Calculated properties

We ran DFT (r2SCAN) on MoCd8Zn7Si16P32 [I-4] and found that its mean atomic volume is 20.1 Å3/atom.